[DFT-r2SCAN] Ta2CF2 (P-3m1): density = 10.84 g/cm³, cohesive energy = 6.79 eV/atom, states at Fermi level = 0.22 per eV per atom